Calculated properties

Calculations on the gas-phase reaction SiFI3 → SiFI + I2 with ωB97M(2)//PBE0-D3(BJ) (remark: the same calculation in ωB97M-V missed its lab check on main-group barriers) yield an activation enthalpy at 298 K (one step) of 327.5 kJ mol⁻¹. With HSE06 on r2SCAN geometries, we obtain for a Zn atom (neighbours O at 1.96, 1.97, 2.14, 2.14 and 2.15 Å; nearest metal Zn at 2.85 Å; 4.08 Å from the defect) at interstitial H (charge 0; as H on metal; nearest metals Zn at 1.7 Å, Zn at 1.7 Å, In at 3.0 Å, Ga at 3.3 Å and Zn at 3.7 Å) in amorphous In-Ga-Zn oxide (In:Ga:Zn = 5:1:6) (remark: a learned potential made the glass; the structure isn't a minimum in HSE06; this form is never the stable one in HSE06) a s contribution to the local spin moment in the PAW sphere of -0.003 electrons, a p contribution to the atom's net spin in its projector augmented-wave (PAW) sphere of 0.000 electrons and an on-site d spin population (PAW sphere) of 0.007 electrons. With PBEsol on r2SCAN+rVV10 geometries, we obtain for a free-standing (110) film of 6 cation layers cut from tetragonal (P42/nmc) ZrO2 (indexed on a 3.6 × 3.6 × 5.2 Å cell, in-plane lattice relaxed, with areas as cut, bare) (remark: not checked against measurements) a surface energy per unit area (mean of both faces) of 1.71 J/m^2, an energy difference E − E$_m$ (m: bulk monoclinic P21/c phase) of 548.4 meV per cation, a ΔE$_{bulk}$ of the parent phase relative to the m-phase (P21/c) of 78.7 meV per cation and an absolute value of the vacuum-level discontinuity across the film of 0.01 eV. With HSE06 ΔSCF on r2SCAN+rVV10 geometries, we obtain for a C atom (in C5H8O2; bonded to H and 2 C, and to C of the surface) of reacted acetylacetone (enol) (turned into C6H11O2 (with CH3 from the slab, on Si)) on amorphous SiO$_2$ surface with Si-CH$_3$ species at an areal density of 4.1 nm⁻² (areal coverage of 0.69 per square nanometer) (remark: its lab check passed, but had no case like this; one small patch, and a learned potential made the glass; other products may be lower) a C 1s core-level binding energy (CLBE, from the surface's pre-adsorption vacuum level, aligned to one measured peak) of 289.63 eV. With r2SCAN, we obtain for Co-doped Σ7 (21$\bar{3}$0)[0001] symmetric tilt grain boundary of hcp Ru (substitutional at a Ru site 2.0 Å from the GB plane, one solute per 0.61 nm²) (remark: this method missed its lab check) an energy of the segregated solute minus that of the solute on a substitutional site in bulk Ru of -0.29 eV. With r2SCAN, we obtain for an O atom (bonded to 2 In and 1 Ga; 2.53 Å from the defect) at interstitial H (charge -1; as a hydroxyl; nearest metals Ga at 2.5 Å, In at 2.7 Å, In at 3.0 Å, In at 3.0 Å and In at 3.3 Å) in non-crystalline In–Ga–Zn oxide with [In]:[Ga]:[Zn] = 3:1:1 (remark: such values missed their lab check; a learned potential made the glass; it may ionize in a larger cell; metals trap two of the electrons, and in HSE06 such forms are almost never as stable as charge +1; includes a lasting rearrangement of the glass; the sign means little, as η is near 1) a nuclear quadrupole coupling constant C_Q of ¹⁷O of 3.65 MHz and an electric field gradient asymmetry parameter of 0.97. With r2SCAN-D4//PBE0-D3(BJ), we obtain for the gas-phase reaction PH2(NEt2) → PH + HNEt2 (remark: not checked against measurements; the products need a change of spin) an enthalpy of activation at 298 K (one step) of 197.2 kJ mol⁻¹. With PBEsol ΔSCF on r2SCAN+rVV10 geometries, we obtain for a Cl atom (in C2H6ClSi; bonded to Si, and to Cu of the surface) of reacted SiMe2Cl2 (split into C2H6ClSi (on Cu) and Cl (on Cu)) on pristine copper (111) substrate (areal coverage of 1.14 per square nanometer) (remark: not checked against measurements; other products may be lower) a core-level Cl 2p3/2 binding-energy shift (relative to Cl bonded to Si in gaseous SiMe2Cl2, after adding the adsorbate-free surface's work function) of -2.03 eV. Calculations on the reaction PhMe* → cyclo[C(CH2)CHCHCHCHCH]* + H* on Mo(110) with r2SCAN+rVV10//rev-vdW-DF2 (remark: the same calculation in rev-vdW-DF2 missed its lab check) yield an energy barrier for the surface reaction from the adsorbed initial state of 0.23 eV and an energy of the activated complex relative to the reactant in the gas phase of -2.64 eV. Calculations on copper-site ruthenium in Cu$_2$O (space group Pn$\bar{3}$m) with r2SCAN yield a distance between Ru and its nearest neighbor O in the +1 charge state of 1.97 angstrom, a Ru dopant offset from the lattice site at q = +1 of 0.00 angstrom, a distance between Ru and its nearest neighbor O in the 0 charge state of 1.99 angstrom, a Ru dopant offset from the lattice site at q = 0 of 0.00 angstrom, a distance between Ru and its nearest neighbor O in the -1 charge state of 1.99 angstrom and a Ru dopant offset from the lattice site at q = -1 of 0.03 angstrom. With LAK on r2SCAN geometries, we obtain for an O atom (bonded to 2 In and 1 Ga; to 3 In and 1 Ga without the defect; 2.34 Å from the defect) at an O vacancy (charge +2; the missing O was bonded to 2 In, 1 Ga and 1 Zn; nearest metals Ga at 2.1 Å, In at 2.4 Å, In at 2.5 Å, Zn at 2.7 Å and In at 3.0 Å) in non-crystalline In–Ga–Zn oxide with [In]:[Ga]:[Zn] = 4:2:3 (remark: such values missed their lab check; a learned potential made the glass) a nuclear quadrupole coupling constant C_Q of ¹⁷O of 3.37 MHz. With TASK on r2SCAN geometries, we obtain for zinc-blende SiC (3C, F-43m) containing 7.6×10²⁰ In atoms/cm³ in place of 1.56% of the C atoms (regularly spaced neutral dopants, constrained to the pristine r2SCAN cell, no SO coupling) (remark: not checked against measurements) a theoretical mean energy of the lowest minority-spin impurity band in the gap (above the valence band edge) of 1.55 eV, a theoretical bottom of the lowest minority-spin impurity band in the gap (above the valence band edge) of 1.40 eV, a theoretical top of the lowest minority-spin impurity band in the gap (above the valence band edge) of 1.93 eV, a filling fraction of the lowest-lying minority-spin impurity band within the gap of 98 %, a share on In of the lowest minority-spin impurity band in the gap of 31 % and a proportion of the lowest in-gap impurity band localised on the neighbours of In (minority spin) of 26 %.